Simulation summary

crystal	symmetry	case	method	density of states N(E) averaged over approximately E<sub>F</sub> ± 0.2 eV [states/eV per atom]
Ti<sub>4</sub>WGe<sub>3</sub>	#140	(101) slab, film thickness 6.8 Å	optB88-vdW	1.063
Sc<sub>2</sub>AsS	#166	(11-20) slab, film thickness 3.7 Å	PBEsol	0.644
ordered MgZr<sub>0.5</sub>Ti<sub>0.5</sub>	#99	(110) slab, film thickness 8.4 Å	HSE06	0.701
Zr<sub>2</sub>ZnN	#63	(001) slab, film thickness 4.4 Å	r2SCAN	0.622